Simulation summary

crystal & space group & method & result \\
\hline
Ba2 Ca1 Fe1 O6 & Fm$\bar{3}$m, #225 & r²SCAN+U & reflectance at 450 nm 34 %; reflectance at 550 nm 27 %; reflectance at 633 nm 19 %; reflectance at 650 nm 18 % \\
C$_{19}$H$_{16}$O & Cc, #9 & r²SCAN+rVV10 & electron effective mass m* 2.10 m_0 \\
Br5 Hg1 Mg1 Rb1 & C2/c, #15 & r²SCAN+rVV10 & Mg quadrupolar coupling constant C$_Q$ (absolute value) 4.71 MHz; highest nuclear quadrupole resonance frequency of magnesium 1.25 MHz \\
Ag2 Cs1 I4 Na1 & I222, #23 & r²SCAN+rVV10 shifted to the HSE06 gap & direct absorption edge (α = 1 μm⁻¹) 3.96 eV; calculated offset of the absorption onset above the band gap 0.86 eV; direct absorption edge (α = 10 μm⁻¹) 4.15 eV; optical absorption coefficient for vertical transitions at a wavelength of 589 nm 0.00 per μm; ideal solar cell efficiency for a 0.5 μm thick absorber with direct absorption only 0.0 % \\
cesium sodium hexacyanoferrate(III) (Cs$_2$NaFe(CN)$_6$) & P2$_1$/c, #14 & r2SCAN & energy above the convex hull 95 meV/atom; cohesion energy 5.29 eV per atom; density 2.65 g/cm³ \\
RhBO3 & R-3c & r2SCAN & EFG tensor eigenvalue V$_{zz}$ for Rh -0.54 ×10²¹ V/m²; asymmetry parameter of the electric field gradient at Rh 0.00; EFG tensor eigenvalue V$_{zz}$ for B 2.62 ×10²¹ V/m²; asymmetry parameter of the electric field gradient at B 0.00; B quadrupolar coupling constant C$_Q$ (absolute value) 2.57 MHz; highest nuclear quadrupole resonance frequency of boron 1.29 MHz \\
Ba3 Fe1 O7 Sb1 & I4mm, #107 & r²SCAN+U & unsigned on-site spin magnetic moment (Fe, w/ SOC) 3.84 μ_B \\
Ac1 Li1 N3 Nb1 & C2/c, #15 & r2SCAN & V/N 14.0 Å^3/atom \\
Mg1 Pt3 Rh1 & Cmcm, #63 & r2SCAN & interband imaginary permittivity ε″ at 3 eV 15; interband imaginary permittivity ε″ at 5 eV 4.6 \\
SrPdP6 & C2/m & r2SCAN & energy above the convex hull 120 meV/atom; cohesion energy 3.74 eV per atom; density 3.64 g/cm³ \\
C$_{18}$H$_{15}$FO & Pc, #7 & r²SCAN+rVV10 shifted to the HSE06 gap & refractive index n for 589 nm light polarised at 44° to the c axis 1.72; refractive index n$_b$ at 589 nm 1.88; n (λ = 589 nm, E at 34° to a) 1.91 \\
Cd1 H1 Zr3 & Pm$\bar{3}$m, #221 & r2SCAN & EFG tensor eigenvalue V$_{zz}$ for Zr -0.14 ×10²¹ V/m²; asymmetry parameter of the electric field gradient at Zr 0.00; Zr quadrupolar coupling constant C$_Q$ (absolute value) 0.601 MHz; highest nuclear quadrupole resonance frequency of zirconium 0.180 MHz; EFG tensor eigenvalue V$_{zz}$ for Cd 0.00 ×10²¹ V/m²; EFG tensor eigenvalue V$_{zz}$ for H 0.00 ×10²¹ V/m² \\
Ca1 P7 & P2$_1$/c, #14 & r2SCAN & energy above the convex hull 0.0 meV/atom; cohesion energy 3.62 eV per atom; density 2.59 g/cm³ \\
LaCoO3 & R-3c & r²SCAN+U & in-plane (ab) hole effective mass 2.6 m_0; hole effective mass along the c axis 1.5 m_0 \\
Ba2 N2 O11 Ti6 & Cm, #8 & r2SCAN & N 2p orbital occupancy per atom 4.1; occupied N 2p band center relative to the valence band maximum -1.67 eV \\
Ir2 Mg1 O6 Pd1 & Cmmm, #65 & r2SCAN & shear modulus μ 62.1 GPa; Young modulus 170 GPa; Poisson's ratio (μ) 0.36; density 9.09 g/cm³; modulus of hydrostatic compression 208 GPa; elastic anisotropy (universal index) 2.7 \\
Ac1 As2 La1 O8 & I$\bar{4}$m2, #119 & r²SCAN shifted to the HSE06 gap & direct absorption edge (α = 1 μm⁻¹) 6.21 eV; calculated offset of the absorption onset above the band gap 0.27 eV; direct absorption edge (α = 10 μm⁻¹) 7.01 eV; optical absorption coefficient for vertical transitions at a wavelength of 589 nm 0.00 per μm; ideal solar cell efficiency for a 0.5 μm thick absorber with direct absorption only 0.0 % \\
FePdBr5 & C2/c & r²SCAN+U+rVV10 & energy above the convex hull 126 meV/atom; density 4.34 g/cm³ \\
Ca1 Ni4 Si2 & P4$_2$/mnm, #136 & r2SCAN & shear modulus μ 74.5 GPa; Young modulus 192 GPa; Poisson's ratio (μ) 0.29; density 5.95 g/cm³; modulus of hydrostatic compression 151 GPa; elastic anisotropy (universal index) 0.74 \\
C2 Fe1 Y1 & Cc, #9 & r2SCAN & NN C–C separation 1.41 Å; closest Fe–C contact distance 1.92 Å; closest Y–C contact distance 2.59 Å \\
Gd3 O7 Ta1 & Cmcm, #63 & r2SCAN & C44 81.1 GPa; C55 113 GPa; C66 81.4 GPa \\
C24H32N2O4 & P-1 & r²SCAN+rVV10 & formation energy -0.17 eV per atom \\
Rh2 S3 Sn1 & P$\bar{3}$m1, #164 & r2SCAN & Fermi-level density of states g(E$_F$) in the presence of SOC 0.15 per eV per atom \\
C13H19ClGeN2 & P-1 & r²SCAN+rVV10 & ⟨q$_{Bader}$⟩(N) -1.34 e; ⟨q$_{Bader}$⟩(H) 0.03 e; ⟨q$_{Bader}$⟩(Ge) 1.14 e; ⟨q$_{Bader}$⟩(C) 0.13 e; ⟨q$_{Bader}$⟩(Cl) -0.67 e \\
Co1 F1 O4 S1 & P$\bar{1}$, #2 & r²SCAN+U & hole mass m$_h$ at 17 degrees from [10$\bar{1}$] 2.6 m_0; hole mass m$_h$ at 13 degrees from [110] 5.1 m_0; hole mass m$_h$ at 23 degrees from [01$\bar{1}$] 8.9 m_0 \\
Mg5Ga5Sn & P-6m2 & r2SCAN & V/N 20.2 Å^3/atom \\
Fe1 Ga2 Hf6 & P$\bar{6}$2m, #189 & r2SCAN & mean Hf Bader volume 17.6 Å³; mean Fe Bader volume 20.3 Å³; mean Ga Bader volume 23.3 Å³ \\
K3 N2 Na1 O6 & P$\bar{3}$m1, #164 & r2SCAN & V/N 15.2 Å^3/atom \\
ordered Hf$_{0.5}$Ti$_{0.5}$Al$_3$ & P4/mmm, #123 & r2SCAN & ħω_p 6.25 eV; √⟨v_F²⟩ 7.26 ×10⁵ m/s; figure of merit ρ$_{0λ}$ 9.73 ×10⁻¹⁶ Ω m²; minimum plasma frequency 6.23 eV; ħω_p (max) 6.29 eV; ρ$_{0λ}$ along the best axis 9.73 ×10⁻¹⁶ Ω m² \\
Co5 Rh1 Ti6 & Immm, #71 & r2SCAN & closest Ti–Co contact distance 2.57 Å; closest Ti–Rh contact distance 2.63 Å \\
Cs3 F7 Ge1 & P4/mbm, #127 & r²SCAN + SOC & hole-band spin splitting 0.00 meV; valence-band spin-splitting coefficient α 0.00 eV Å; spin-orbit-induced spin splitting in the conduction band 0.00 meV; conduction band spin splitting parameter α$_c$ 0.00 eV Å \\
Al3 Pd4 Sc1 & R$\bar{3}$m, #166 & r2SCAN & C11 231 GPa; C12 123 GPa; C13 111 GPa; C33 200 GPa; C44 44.5 GPa; C14 -23.3 GPa \\